First-principles data

At the r2SCAN level, Bi<sub>4</sub>O<sub>12</sub>Si<sub>3</sub> in I-43d, No. 220 shows a formation energy of -2.18 eV/atom. According to PBEsol, the Cu<sub>6</sub>GeZn<sub>5</sub> (001) surface in P2/m, No. 10 (19.1 Å thick) has a work function of 4.79 eV. At the HSE06 level, AgPd<sub>2</sub>Zn in P4/mmm, No. 123 shows an elastic constant C33 of 147.4 GPa, an elastic constant C44 of 74.55 GPa and a Poisson's ratio (Hill average) of 0.343. According to SCAN+rVV10, a P atom occupying a N lattice site (PN) in BCaNRu in P4/nmm, No. 129 (1/8 substitution) (remark: doubtful: it includes the strain energy of another functional's geometry) has a substitution energy of -0.25 eV. At the PBEsol+DMFT level, Al<sub>2</sub>CoCuRu<sub>2</sub> in P4/mmm, No. 123 shows a largest lasting moment of a d shell in the paramagnet of 0.257 μB, a largest instantaneous moment of a d shell of 1.491 μB and a mass enhancement of the quasiparticles of 1.323. At the rVV10 level, a neutral Sn vacancy defect (VSn) (site 6 of 6) in CdO<sub>8</sub>Sn<sub>6</sub>Zn in Pm, No. 6 (simulation box of 32 atoms) shows a density of states within about 0.4 eV of the Fermi level of 0.166 states/eV per atom. At the r²SCAN+SOC level, the MoV<sub>3</sub> (110) surface in Fm-3m, No. 225 (4.2 Å thick) (remark: doubtful: it includes the strain energy of another functional's geometry) shows a surface energy of 2.80 J/m2. According to PET-OMat-S (machine-learned potential), a Bi atom occupying a Si lattice site (BiSi) in NSiTi<sub>2</sub> in P6<sub>3</sub>/mmc, No. 194 (1/8 substitution) has a substitution energy of 2.23 eV. According to HSE06, the Co<sub>2</sub>Ge<sub>2</sub>Y (100) surface in P4/nmm, No. 129 (4.0 Å thick) (remark: doubtful: it includes the strain energy of another functional's geometry) has a surface energy of 1.64 J/m2. According to HISS, the AsB<sub>2</sub>P (110) surface in I-42d, No. 122 (8.2 Å thick) has a theoretical band gap of 1.71 eV. According to HSE06, a Ni atom occupying a Fe lattice site (NiFe) in AuFeZn in P4/nmm, No. 129 (1/8 substitution) has a substitution energy of -0.29 eV. According to HSE06, a (110) film of AgIn<sub>5</sub> (around 9 angstroms thick, outermost indium swapped out for zinc) has a theoretical band gap of 0.00 eV. At the HSE06 level, the Hf<sub>3</sub>N<sub>4</sub> (11-20) surface in R-3m, No. 166 (6.8 Å thick) shows a surface energy of 2.22 J/m2. At the rMS-RPBEl level, Mg9AlPd4Cu2 in Cm (middle pair) shows a density of states within about 0.4 eV of the Fermi level of 0.334 states/eV per atom. At the PBEsol level, a (010) film of HfNbZr<sub>3</sub> (around 14 Å in thickness, indices relative to the ordered structure's axes) shows a lattice constant a of 3.070 Å, a lattice constant b of 9.822 Å, a mean distance to the nearest neighbour of 2.837 Å and a height between the outermost atoms of 13.31 Å. At the HSE06 level, the Co<sub>5</sub>Fe<sub>2</sub>Si (100) surface in Pbam, No. 55 (12.0 Å thick) shows a magnetic moment of 1.86 μB/atom.